Computed values

Formula & Symmetry & Case & Theory & Remark & Result \\
\hline
Zr2NbWC4 & C2/m & -2.4% uniaxial strain along [100] & DFT (PBEsol) & - & density of states within about 0.2 eV of the Fermi level 0.349 states/eV per atom; energy relative to the unstrained cell 9.385 meV/atom; uniaxial stress, positive in tension -10.57 GPa \\
Ba2NiMoSe6 & Fm-3m & - & DFT (PBEsol) & - & density of states within about 0.2 eV of the Fermi level 0.828 states/eV per atom; spin polarisation near the Fermi level 18.00 % \\
TaSi$_{2}$CGe$_{2}$ & P3m1, #156 & - & revPBE & - & density of states within about 0.2 eV of the Fermi level 0.480 states/eV per atom \\
hafnium zirconium silicide (HfZr$_{3}$Si$_{4}$) & Pm, #6 & - & DFT (PBE) & - & density of states within about 0.2 eV of the Fermi level 0.244 states/eV per atom \\
zinc germanide (Zn$_{3}$Ge) & I4/mmm, #139 & - & r2SCAN meta-GGA & - & density of states within about 0.2 eV of the Fermi level 0.290 states/eV per atom; mean Fermi velocity 13.84 10⁵ m/s \\
Co3Fe & R-3m & - & revTPSS & - & density of states within about 0.2 eV of the Fermi level 0.899 states/eV per atom; mean Fermi velocity 3.466 10⁵ m/s; spin polarisation near the Fermi level -62.74 %; largest spin moment on one atom 2.374 μB \\
thorium osmium boride (ThOs$_{2}$B$_{2}$) & Fddd, #70 & (010) in-plane biaxial strain of +1.5%, no out-of-plane cell relaxation & DFT (PBEsol) & - & density of states within about 0.2 eV of the Fermi level 0.310 states/eV per atom; energy relative to the unstrained cell 10.34 meV/atom; mean in-plane stress, positive in tension 7.161 GPa \\
strontium titanium silicide (SrTiSi$_{2}$) & Pmc2$_{1}$, #26 & external pressure of 8 GPa & PW91 & - & density of states within about 0.2 eV of the Fermi level 0.721 states/eV per atom \\
PbTl2GeTe2 & - & sheet, -2.4% uniaxial strain along a shortest lattice vector & DFT (PBE) & doubtful & density of states within about 0.2 eV of the Fermi level 0.034 states/eV per atom \\
TiGeSi & C2/c, #15 & uniaxially strained by -1% along [001] & vdW-DF-C09 & - & density of states within about 0.2 eV of the Fermi level 0.363 states/eV per atom \\
lithium fluoride (Li$_{2}$F) & P$\bar{3}$m1, #164 & in the unit cell of Ag$_{2}$F & WC & - & density of states within about 0.2 eV of the Fermi level 0.146 states/eV per atom \\
rock-salt titanium nitride & Fm$\bar{3}$m, #225 & - & DFT (PBEsol) & - & density of states within about 0.2 eV of the Fermi level 0.419 states/eV per atom; mean Fermi velocity 7.117 10⁵ m/s \\
intermetallic CoCu$_{3}$AgCd$_{3}$ & P4mm, #99 & - & r2SCAN meta-GGA & not the ground state & density of states within about 0.2 eV of the Fermi level 0.302 states/eV per atom; spin polarisation near the Fermi level -7.78 %; largest spin moment on one atom 1.909 μB \\
Ba2TaSnO6 & P4/mmm & - & r2SCAN meta-GGA & doubtful & density of states within about 0.2 eV of the Fermi level 0.100 states/eV per atom \\
vanadium selenide (V$_{3}$Se$_{4}$) & C2/m, #12 & - & DFT (PBE) & - & density of states within about 0.2 eV of the Fermi level 0.464 states/eV per atom; spin polarisation near the Fermi level 19.83 %; largest spin moment on one atom 2.239 μB \\
CsCl-type AgZn & - & - & LAK & - & density of states within about 0.2 eV of the Fermi level 0.234 states/eV per atom; mean Fermi velocity 15.19 10⁵ m/s \\